NbWNi6 (space group Pmm2) by r2SCAN => mean net atomic charge of Nb from Bader analysis 1.30 e, mean net atomic charge of W from Bader analysis 0.82 e, mean net atomic charge of Ni from Bader analysis -0.35 e
Mo2CuGa5 (space group P-4m2) by r2SCAN => mean net atomic charge of Mo from Bader analysis 0.18 e, mean net atomic charge of Cu from Bader analysis -0.24 e, mean net atomic charge of Ga from Bader analysis -0.02 e